{"formula": "zirconium iridium platinum silicide (Zr2Ir3PtSi4)", "sg": "C222, #21", "case": "hafnium-on-zirconium substitution (Hf_Zr), on 1 of 6 sublattice sites", "xc": "HSE06", "density of states within about 0.4 eV of the Fermi energy [states/eV per atom]": 0.268}
{"formula": "CaVB4", "sg": "P6/mmm", "case": "neutral Ca vacancy, 24-atom cell", "xc": "HSE06", "density of states within about 0.4 eV of the Fermi energy [states/eV per atom]": 0.194}
{"formula": "Sc4CBiPb", "sg": "Cmcm, #63", "xc": "N12", "density of states within about 0.4 eV of the Fermi energy [states/eV per atom]": 0.631}
{"formula": "Ti-Ni compound Ti5Ni7", "sg": "P-3m1, #164", "case": "copper-on-nickel substitution (Cu_Ni) (12-fold site), on 1 of 21 sublattice sites", "xc": "r²SCAN", "density of states within about 0.4 eV of the Fermi energy [states/eV per atom]": 1.164}
{"formula": "Nb-Cr compound Nb3Cr", "sg": "Fm-3m, #225", "xc": "PBEsol", "density of states within about 0.4 eV of the Fermi energy [states/eV per atom]": 1.199}
{"formula": "Ta-Pt-Ga compound TaPt9Ga2", "sg": "P4/mmm, #123", "xc": "r²SCAN", "density of states within about 0.4 eV of the Fermi energy [states/eV per atom]": 0.404}
{"formula": "Zr-Ti-Al compound ZrTi2Al5", "sg": "I4/mmm, #139", "case": "germanium-on-aluminum substitution (Ge_Al) (next to 8 Al and 4 Zr), on 1 of 25 sublattice sites", "xc": "r²SCAN+SOC", "density of states within about 0.4 eV of the Fermi energy [states/eV per atom]": 0.479}
{"formula": "Ti3Mo3Ge2Si", "sg": "P31m", "case": "neutral Mo vacancy, 27-atom cell", "xc": "OFR2", "density of states within about 0.4 eV of the Fermi energy [states/eV per atom]": 0.715}
{"formula": "Sr-Au-In compound SrAu2In", "sg": "R-3m, #166", "case": "tin-on-indium substitution (Sn_In), on 1 of 8 sublattice sites", "xc": "PBEsol", "density of states within about 0.4 eV of the Fermi energy [states/eV per atom]": 0.458}
{"formula": "La-Ru compound La3Ru", "sg": "Pnma, #62", "xc": "r²SCAN", "density of states within about 0.4 eV of the Fermi energy [states/eV per atom]": 1.054}
{"formula": "Ca-Rh-Pd-Sn compound Ca2RhPdSn4", "sg": "Amm2, #38", "case": "neutral rhodium-on-tin antisite (Rh_Sn) (next to 5 Ca, 2 Pd, 1 Rh and 4 Sn), 32-site supercell", "xc": "r²SCAN+SOC", "density of states within about 0.4 eV of the Fermi energy [states/eV per atom]": 0.406}
{"formula": "enargite-type Cu3SbS4", "case": "ruthenium-on-antimony substitution (Ru_Sb), on 1 of 4 sublattice sites", "xc": "HSE12s", "density of states within about 0.4 eV of the Fermi energy [states/eV per atom]": 0.185}
{"formula": "PbSnRu2O6", "sg": "R3", "xc": "PBEsol", "remark": "doubtful: it relaxed to a cell whose proportions differ from the given one's by over 8%", "density of states within about 0.4 eV of the Fermi energy [states/eV per atom]": 0.685, "spin polarization near the Fermi level [%]": -4.60, "maximum local spin moment [Bohr magnetons]": 0.118}
{"formula": "La2Pd5Zn2", "sg": "P4/mmm", "xc": "SOGGA", "density of states within about 0.4 eV of the Fermi energy [states/eV per atom]": 0.445}
{"formula": "barium copper oxide (Ba2CuO3)", "sg": "Immm, #71", "xc": "HSE06", "density of states within about 0.4 eV of the Fermi energy [states/eV per atom]": 0.089}
{"formula": "CuAu-type NbIr", "case": "bismuth-on-niobium substitution (Bi_Nb), on 1 of 16 sublattice sites", "xc": "r²SCAN+rVV10", "density of states within about 0.4 eV of the Fermi energy [states/eV per atom]": 0.719}